[GGA-PBEsol] Ni2Ge2STe3 [R3m], on the lattice of Pb2Ge2STe3: theoretical band gap = 0.0 eV
[r²SCAN] Sr2Fe2OS2Br2 [I4/mmm]: density = 4.740 g/cm³, mean distance to the nearest neighbour = 2.618 Å, lattice constant a = 4.314 Å, lattice constant c = 19.83 Å, mean distance from the Br site to its 4 nearest neighbours = 3.049 Å
[LDA] RuAl2 [Fddd], -1.5% uniaxial strain along [010] (remark: doubtful: the gap is so narrow that the bands may be crossed or inverted): theoretical smallest direct gap = 1.254 eV
[GGA-PBEsol] trigonal lithium niobate, +1% biaxial strain in the (0001) plane: energy relative to the unstrained cell = 1.399 meV/atom, mean in-plane stress, positive in tension = 2.100 GPa